Calculated properties

platinum zinc fluoride PtZnF6 in R-3, on the lattice of PtHgF6
functional: DFT-PBEsol
lowest optical phonon frequency at Γ (imaginary shown as negative): 85.55 cm⁻¹
mean high-frequency relative permittivity: 3.229
static refractive index n(0) averaged over directions: 1.797

BaCrF6 in R-3m, +1% biaxial strain in the (0001) plane, other dimensions held
functional: MACE-MPA-0 (machine-learned potential)
lowest optical phonon frequency at Γ (imaginary shown as negative): 50.74 cm⁻¹